- gas-phase dissociative electron attachment e⁻ + SnCl2(SMe2) → SnCl2⁻ + Me2S: r²SCAN-D4//ωB97X-D3(BJ) (remark: not checked against measurements) thermochemical threshold at 0 K -0.75 eV
- electron-impact dissociative attachment of WH₂F₂ gas forming WHF₂ and H⁻: B2GP-PLYP-D3(BJ)//ωB97X-D3(BJ) (remark: not checked against measurements; a ground state's spin is unsure) thermochemical threshold at 0 K 2.42 eV
- gas-phase ion-pair formation e⁻ + Zn(SMe) → Zn⁺ + SMe⁻ + e⁻: PBE0-D3(BJ)//ωB97X-D3(BJ) (remark: not checked against measurements) thermochemical threshold at 0 K 8.62 eV
- the gas-phase dissociative electron attachment e⁻ + RuF(NH2) → RuF + NH2⁻: ωB97M-V//ωB97X-D3(BJ) (remark: not checked against measurements) thermochemical threshold at 0 K 2.53 eV
- polar dissociation of an isolated InH₂Br molecule to InH₂⁺ and Br⁻ by electron impact: CCSD(T)//ωB97X-D3(BJ) (remark: not checked against measurements) thermochemical threshold at 0 K 7.08 eV
- gas-phase dissociative electron attachment e⁻ + InHMeCl → InMeCl⁻ + H: r²SCAN-D4//ωB97X-D3(BJ) (remark: not checked against measurements) thermochemical threshold at 0 K 0.77 eV
- the gas-phase ion-pair formation e⁻ + B(vinyl) → B⁺ + C2H3⁻ + e⁻: ωB97M-V//ωB97X-D3(BJ) (remark: not checked against measurements) thermochemical threshold at 0 K 11.89 eV
- the gas-phase dissociative ionization e⁻ + SiOClBr → SiClBr + O⁺ + 2 e⁻: ωB97M-V//ωB97X-D3(BJ) (remark: not checked against measurements) thermochemical threshold at 0 K 19.14 eV
- the gas-phase dissociative ionization e⁻ + Ph → C6H4⁺ (SMILES c1ccccc#1) + H + 2 e⁻, parent molecule: phenyl radical: PBE0-D3(BJ)//ωB97X-D3(BJ) (remark: not checked against measurements) thermochemical threshold at 0 K 13.08 eV
- dissociative electron capture by gaseous Si₃Cl₈ to give SiCl₃SiClSiCl₃⁻ and atomic chlorine, parent molecule: octachlorotrisilane: ωB97M-V//ωB97X-D3(BJ) (remark: not checked against measurements) thermochemical threshold at 0 K 0.95 eV
- the gas-phase dissociative ionization e⁻ + InH(NH2) → In(NH2) + H⁺ + 2 e⁻: r²SCAN-D4//ωB97X-D3(BJ) (remark: not checked against measurements) thermochemical threshold at 0 K 14.79 eV
- gas-phase dissociative ionization e⁻ + EtCOOH → CH3CH2CO2 + H⁺ + 2 e⁻, parent molecule: propionic acid: r²SCAN-D4//ωB97X-D3(BJ) thermochemical threshold at 0 K 17.87 eV
- gas-phase dissociative ionization e⁻ + Pd(allyl)(OH) → Pd(allyl)⁺ + OH + 2 e⁻: r²SCAN-D4//ωB97X-D3(BJ) (remark: not checked against measurements) thermochemical threshold at 0 K 9.94 eV
- electron-impact dissociative attachment of AsOF₃ gas forming AsF₃ and O⁻: r²SCAN-D4//ωB97X-D3(BJ) (remark: not checked against measurements) thermochemical threshold at 0 K 1.37 eV
- gas-phase dissociative ionization e⁻ + Si(nBu)Cl2 → SiCl2⁺ + nBu + 2 e⁻: CCSD(T)//ωB97X-D3(BJ) (remark: not checked against measurements) thermochemical threshold at 0 K 11.54 eV
- gas-phase DI process e⁻ + Al(CF₃)₂ → 2e⁻ + Al(CF₃)⁺ + CF₃: ωB97M-V//ωB97X-D3(BJ) (remark: not checked against measurements) thermochemical threshold at 0 K 10.15 eV
- gas-phase dissociative electron attachment e⁻ + MoMe → Mo⁻ + CH3: B2GP-PLYP-D3(BJ)//ωB97X-D3(BJ) (remark: not checked against measurements) thermochemical threshold at 0 K 1.53 eV
- gas-phase DI process e⁻ + Fe(CO)₃(N₂) → 2e⁻ + Fe(CO)₂(N₂)⁺ + CO: B2GP-PLYP-D3(BJ)//ωB97X-D3(BJ) (remark: not checked against measurements; spin-contaminated) thermochemical threshold at 0 K 8.05 eV
- dissociative electron ionisation of isolated Sc(NH₂) (products: Sc⁺, NH₂, 2 e⁻): CCSD(T)//ωB97X-D3(BJ) (remark: not checked against measurements; spin-contaminated) thermochemical threshold at 0 K 10.35 eV
- appearance of F⁺ from gaseous ZnFI under electron impact (co-products: ZnI + 2 e⁻): r²SCAN-D4//ωB97X-D3(BJ) (remark: not checked against measurements) thermochemical threshold at 0 K 22.58 eV
- polar dissociation of an isolated CFClBr molecule to CFBr⁺ and Cl⁻ by electron impact: CCSD(T)//ωB97X-D3(BJ) (remark: not checked against measurements) thermochemical threshold at 0 K 8.83 eV
- the gas-phase ion-pair formation e⁻ + Ir(C5Me5)(CO)2 → Ir(CO)2⁻ + C5Me5⁺ + e⁻: ωB97M-V//ωB97X-D3(BJ) (remark: not checked against measurements; far from the other functionals) thermochemical threshold at 0 K 9.28 eV
- polar dissociation of an isolated BH₃(NH₃) molecule to BH₂(NH₃)⁺ and H⁻ by electron impact: PBE0-D3(BJ)//ωB97X-D3(BJ) (remark: not checked against measurements) thermochemical threshold at 0 K 9.34 eV
- appearance of O⁺ from gaseous GaO₂ under electron impact (co-products: GaO + 2 e⁻): r²SCAN-D4//ωB97X-D3(BJ) (remark: not checked against measurements) thermochemical threshold at 0 K 17.04 eV
- appearance of Br⁺ from gaseous GeBr₂I under electron impact (co-products: GeBrI + 2 e⁻): r²SCAN-D4//ωB97X-D3(BJ) (remark: not checked against measurements) thermochemical threshold at 0 K 13.61 eV
- gas-phase dissociative ionization e⁻ + thd → (CH3)3CCCHC(O)C(CH3)3 + O⁺ + 2 e⁻, parent molecule: the neutral radical of the 2,2,6,6-tetramethyl-3,5-heptanedionato ligand: PBE0-D3(BJ)//ωB97X-D3(BJ) (remark: not checked against measurements) thermochemical threshold at 0 K 19.14 eV
- gas-phase ion-pair formation e⁻ + ZrMe(OMe) → ZrMe⁺ + OCH3⁻ + e⁻: B2GP-PLYP-D3(BJ)//ωB97X-D3(BJ) (remark: not checked against measurements; a ground state's spin is unsure) thermochemical threshold at 0 K 9.68 eV
- appearance of O⁺ from gaseous WOI₂ under electron impact (co-products: WI₂ + 2 e⁻): CCSD(T)//ωB97X-D3(BJ) (remark: not checked against measurements; some of this molecule's thresholds have a large triples correction) thermochemical threshold at 0 K 21.19 eV
- gas-phase dissociative ionization e⁻ + Si(allyl)F3 → Si(allyl)F2 + F⁺ + 2 e⁻: ωB97M-V//ωB97X-D3(BJ) (remark: not checked against measurements) thermochemical threshold at 0 K 24.16 eV
- gas-phase dissociative ionization e⁻ + HfF4(NCMe) → HfF4⁺ + MeCN + 2 e⁻, NCMe: acetonitrile: PBE0-D3(BJ)//ωB97X-D3(BJ) (remark: not checked against measurements) thermochemical threshold at 0 K 14.65 eV
- gas-phase dissociative electron attachment e⁻ + ZnEt(SH) → ZnEt⁻ + SH: B2GP-PLYP-D3(BJ)//ωB97X-D3(BJ) (remark: not checked against measurements) thermochemical threshold at 0 K 2.88 eV
- dissociative ionization of gaseous RuF(CO)₄ by electron impact to give RuF(CO)₃ + CO⁺ + 2 e⁻: ωB97M-V//ωB97X-D3(BJ) (remark: not checked against measurements) thermochemical threshold at 0 K 15.04 eV